DFT results

Crystal	Symmetry	Functional	Result
monoclinic YScGe2O7	C2	DFT (r2SCAN)	avg. on-site spring constant k of Y 236 N/m; avg. on-site spring constant k of Sc 254 N/m; avg. on-site spring constant k of Ge 584 N/m; avg. on-site spring constant k of O 259 N/m
trigonal Ni4Ta2O9	P-3c1	r2SCAN+U	avg. on-site spring constant k of Ni 184 N/m; avg. on-site spring constant k of Ta 525 N/m; avg. on-site spring constant k of O 224 N/m
monoclinic CaS3O10	P2_1/c	DFT (r2SCAN)	avg. on-site spring constant k of Ca 102 N/m; avg. on-site spring constant k of S 1266 N/m; avg. on-site spring constant k of O 402 N/m
monoclinic CoInTiS3	P2_1/m	r2SCAN+rVV10	avg. on-site spring constant k of Co 138 N/m; avg. on-site spring constant k of In 26 N/m; avg. on-site spring constant k of Ti 173 N/m; avg. on-site spring constant k of S 131 N/m
trigonal ordered Mg0.5Hg0.5S	P3m1	DFT (r2SCAN)	avg. on-site spring constant k of Mg 102 N/m; avg. on-site spring constant k of Hg 72 N/m; avg. on-site spring constant k of S 117 N/m
double perovskite Ba2ScSbO6	-	DFT (r2SCAN)	avg. on-site spring constant k of Ba 117 N/m; avg. on-site spring constant k of Sc 230 N/m; avg. on-site spring constant k of Sb 565 N/m; avg. on-site spring constant k of O 175 N/m
orthorhombic Cs2Al2As2O7	Imm2	DFT (r2SCAN)	avg. on-site spring constant k of Cs 29 N/m; avg. on-site spring constant k of Al 452 N/m; avg. on-site spring constant k of As 447 N/m; avg. on-site spring constant k of O 262 N/m
monoclinic Sn5O6	P2_1/c	r2SCAN+rVV10	avg. on-site spring constant k of Sn 241 N/m; avg. on-site spring constant k of O 197 N/m
Cr2VMoO6	R3	r2SCAN+U	avg. on-site spring constant k of Cr 317 N/m; avg. on-site spring constant k of V 299 N/m; avg. on-site spring constant k of Mo 367 N/m; avg. on-site spring constant k of O 223 N/m
rhombohedral CoSc2TiO6	R3	r2SCAN+U	avg. on-site spring constant k of Co 160 N/m; avg. on-site spring constant k of Sc 247 N/m; avg. on-site spring constant k of Ti 361 N/m; avg. on-site spring constant k of O 196 N/m
Ba3Zn2P4	C2/m	r2SCAN+rVV10	avg. on-site spring constant k of Ba 75 N/m; avg. on-site spring constant k of Zn 75 N/m; avg. on-site spring constant k of P 103 N/m
Sr2Sb2O7	Imma	DFT (r2SCAN)	avg. on-site spring constant k of Sr 126 N/m; avg. on-site spring constant k of Sb 562 N/m; avg. on-site spring constant k of O 214 N/m
LaSiP3	P21/c	DFT (r2SCAN)	avg. on-site spring constant k of La 105 N/m; avg. on-site spring constant k of Si 241 N/m; avg. on-site spring constant k of P 165 N/m
Ag2BeSnS4	I-42m	DFT (r2SCAN)	avg. on-site spring constant k of Ag 47 N/m; avg. on-site spring constant k of Be 111 N/m; avg. on-site spring constant k of Sn 215 N/m; avg. on-site spring constant k of S 137 N/m
monoclinic zinc molybdate	P2/c	DFT (r2SCAN)	avg. on-site spring constant k of Zn 123 N/m; avg. on-site spring constant k of Mo 692 N/m; avg. on-site spring constant k of O 241 N/m
orthorhombic CsMn2V2O7Cl	Pma2	r2SCAN+U	avg. on-site spring constant k of Cs 19 N/m; avg. on-site spring constant k of Mn 125 N/m; avg. on-site spring constant k of V 786 N/m; avg. on-site spring constant k of O 238 N/m; avg. on-site spring constant k of Cl 51 N/m
rhombohedral FeCrF6	R-3	r2SCAN+U	avg. on-site spring constant k of Fe 318 N/m; avg. on-site spring constant k of Cr 437 N/m; avg. on-site spring constant k of F 143 N/m
NiCu7	Fm-3m	DFT (r2SCAN)	avg. on-site spring constant k of Ni 134 N/m; avg. on-site spring constant k of Cu 128 N/m
orthorhombic BaBiO(BO3)	Pnma	DFT (r2SCAN)	avg. on-site spring constant k of Ba 95 N/m; avg. on-site spring constant k of Bi 277 N/m; avg. on-site spring constant k of B 618 N/m; avg. on-site spring constant k of O 258 N/m
trigonal AgZnInF6	P-31c	DFT (r2SCAN)	avg. on-site spring constant k of Ag 51 N/m; avg. on-site spring constant k of Zn 176 N/m; avg. on-site spring constant k of In 344 N/m; avg. on-site spring constant k of F 107 N/m
B-type Sc2O3	C2/m	DFT (r2SCAN)	avg. on-site spring constant k of Sc 255 N/m; avg. on-site spring constant k of O 194 N/m
orthorhombic LuNiAl2	Cmcm	DFT (r2SCAN)	avg. on-site spring constant k of Lu 122 N/m; avg. on-site spring constant k of Ni 136 N/m; avg. on-site spring constant k of Al 127 N/m
BaZnS2	Pnma	r2SCAN+rVV10	avg. on-site spring constant k of Ba 75 N/m; avg. on-site spring constant k of Zn 99 N/m; avg. on-site spring constant k of S 101 N/m
rhombohedral AgTaWO6	R3	DFT (r2SCAN)	avg. on-site spring constant k of Ag 60 N/m; avg. on-site spring constant k of Ta 466 N/m; avg. on-site spring constant k of W 612 N/m; avg. on-site spring constant k of O 230 N/m